Computed values

Formula; Symmetry; Functional; Remark; Magnetic moment [μB/atom]
Y3HfN4; C2/m; r2SCAN; -; 0.00
Zr6N; R-3; r2SCAN; -; 0.00
TiVP; Pnma; r2SCAN; -; 0.00
TmCuTe2; P3m1; r2SCAN; 4f moments left out; 0.00
KGdS2; R-3m; r2SCAN+rVV10; -; 0.00
La10Si8O3; P6/mmm; r2SCAN+rVV10; -; 0.00
Ti10Ga3As3; P-62m; r2SCAN; -; 0.00
Pb7Ti3O20; Cmmm; r2SCAN; -; 0.00
CdSnGeAsP; P1; HSEsol; -; 0.00
Ta3Te2; I4/mmm; vdW-DF-cx; -; 0.00
wurtzite CdS; -; HSE06; -; 0.00
ScMn4Ga4Al4; I4/mmm; r2SCAN; -; 0.79
Cs2LiNbSe4; Fddd; r2SCAN+rVV10; -; 0.00
BaNi4O8; R-3m; r2SCAN+U; -; 0.00
orthorhombic Ag2SO4; Fddd; r2SCANh; -; 0.00
Ga2Si; I41/amd; r2SCAN; -; 0.00
CaTaB4; P6/mmm; r2SCAN; -; 0.00
Y4Bi3Te; I4/mmm; r2SCAN; -; 0.00
Ca3Au2Bi2; Cmmm; r2SCAN; -; 0.00
KB6; Pm-3m; r2SCAN; -; 0.00
Mg3TeO6; R-3; r2SCAN; -; 0.00
NdMgGa; P-62m; r2SCAN; 4f moments left out; 0.00
In2VO5; Pna2_1; r2SCAN+U; the magnetic order is undecided; 0.12
Ba4Sn2Bi5; P2/m; r2SCAN+rVV10; -; 0.00